Simulation summary

HfSeS/PtTeSe bilayer
functional: r2SCAN+rVV10 with HSE06 band edges
remark: this method failed a lab check: barrier for holes
valence-band offset (PtTeSe minus HfSeS): 0.472 eV

PtTeS/MoxW1−xSe2 (x = 0.25) bilayer
functional: r2SCAN+rVV10 with HSE06 band edges
remark: unreliable, as it has next to no gap; this method failed a lab check: barrier for holes
valence-band offset (Mo0.25W0.75Se2 minus PtTeS): 0.990 eV

MoSi2N4/PtSe2 bilayer
functional: r2SCAN+rVV10 with HSE06 band edges
remark: this method failed a lab check: barrier for holes
valence-band offset (PtSe2 minus MoSi2N4): 0.152 eV

Bi2Te2Se on antimonene
functional: r2SCAN+rVV10 with HSE06 band edges
remark: unreliable, as it has next to no gap; this method failed a lab check: barrier for holes
valence-band offset (antimonene minus Bi2Te2Se): 0.715 eV

ZrS2/WS2 bilayer
functional: r2SCAN+rVV10 with HSE06 band edges
remark: this method failed a lab check: barrier for holes
valence-band offset (WS2 minus ZrS2): 1.15 eV

HfS2/MoTeS bilayer
functional: r2SCAN+rVV10 with HSE06 band edges
remark: this method failed a lab check: barrier for holes
valence-band offset (MoTeS minus HfS2): 0.628 eV

MoTeS/PtTeSe bilayer
functional: r2SCAN+rVV10 with HSE06 band edges
remark: this method failed a lab check: barrier for holes
valence-band offset (PtTeSe minus MoTeS): 0.537 eV

SiH/In2Se3-tet bilayer
functional: r2SCAN+rVV10 with HSE06 band edges
remark: this method failed a lab check: barrier for holes
valence-band offset (In2Se3-tet minus SiH): 0.0354 eV

WTeS on Mo0.25W0.75Te2
functional: r2SCAN+rVV10 with HSE06 band edges
remark: this method failed a lab check: barrier for holes
valence-band offset (Mo0.25W0.75Te2 minus WTeS): 1.12 eV

ZrSe2 on MoTeS
functional: r2SCAN+rVV10 with HSE06 band edges
remark: this method failed a lab check: barrier for holes
valence-band offset (MoTeS minus ZrSe2): -0.246 eV

SiH/HfNCl bilayer
functional: r2SCAN+rVV10 with HSE06 band edges
remark: this method failed a lab check: barrier for holes
valence-band offset (HfNCl minus SiH): -1.91 eV

PtSe2/PtTe2 bilayer
functional: r2SCAN+rVV10 with HSE06 band edges
remark: this method failed a lab check: barrier for holes
valence-band offset (PtTe2 minus PtSe2): 1.12 eV

ZrSSe/PtTe2 bilayer
functional: r2SCAN+rVV10 with HSE06 band edges
remark: unreliable, as it has next to no gap; this method failed a lab check: barrier for holes
valence-band offset (PtTe2 minus ZrSSe): 1.40 eV

WTe2/HfSe2 bilayer
functional: r2SCAN+rVV10 with HSE06 band edges
remark: unreliable, as it has next to no gap; this method failed a lab check: barrier for holes
valence-band offset (HfSe2 minus WTe2): -1.06 eV

PtSTe/PtSeS bilayer
functional: r2SCAN+rVV10 with HSE06 band edges
remark: this method failed a lab check: barrier for holes
valence-band offset (PtSeS minus PtSTe): -1.40 eV

SnSe2 on HfSeS
functional: r2SCAN+rVV10 with HSE06 band edges
remark: this method failed a lab check: barrier for holes
valence-band offset (HfSeS minus SnSe2): 0.368 eV